Q: What does r2SCAN+rVV10 give for HfBr4 adsorbed on α-cristobalite SiO2(101) with 4.9 single silanols per nm² (coverage 0.61 per nm², intact) (remark: this method missed its lab check)?
A: The adsorbate binding energy E<sub>b</sub> (more negative = stronger binding) is -1.11 eV.

Task: estimate the RPBE-D3//r2SCAN+rVV10 result for Ti(OiPr)4 adsorbed on amorphous Al2O3 with 7.2 OH per nm² (coverage 0.45 per nm², intact) (remark: not checked against measurements; one small patch, and a learned potential made the glass; the surface is metastable, as it has a lower form; a bond of the surface opens).
Answer: adsorbate binding energy E<sub>b</sub> (more negative = stronger binding) -1.74 eV

Q: What does rev-vdW-DF2//r2SCAN+rVV10 give for SiH<sub>2</sub>Cl<sub>2</sub> at the CH<sub>3</sub>-terminated Si(111) surface, one CH<sub>3</sub> per topmost Si (adsorbed as the whole molecule, 0.87 per square nanometre) (remark: not checked against measurements)?
A: The adsorbate binding energy E<sub>b</sub> (more negative = stronger binding) is -0.25 eV.

Task: estimate the ωB97M-V//r2SCAN+rVV10 result for trifluoroacetylacetone (enol) adsorbed on hydroxylated monoclinic HfO2(-111), with 2.3 terminal OH and 2.3 bridging OH per nm² (adsorbed as the whole molecule, 0.76 per square nanometre) (remark: not checked against measurements; at best metastable, as a reacted form is lower in r2SCAN+rVV10).
Answer: adsorbate binding energy E<sub>b</sub> (more negative = stronger binding) -1.62 eV